Calculated properties

transition-state theory on optB88-vdW//r2SCAN+rVV10 (no better than guessing on published processes) predicts that the initial uptake of tricarbonyl(trimethylenemethane)ruthenium after the inhibitor butanal (100 Pa; a layer with a one-molecule gap in each cell wherever it stays) on bare Ru(0001) versus amorphous TiO2 with 4.1 OH per nm² (precursor at 10 Pa) (remark: r2SCAN+rVV10 missed its lab check on sticking probabilities; first steps on ideal surfaces, not a film's selectivity; one patch of a glass that a learned potential made; the limits are for a further step that takes 1 s or no time; this approach missed its lab check on selectivity; uptake on Ru(0001) is rough; uptake on TiO2 is rough) has a log10 uptake-rate ratio, Ru(0001) over TiO$_{2}$, at 350 °C (lower bound) of 2.2 and an upper bound for the uptake rate on Ru(0001) relative to that on TiO$_{2}$, as log10, at 350 °C of 4.2.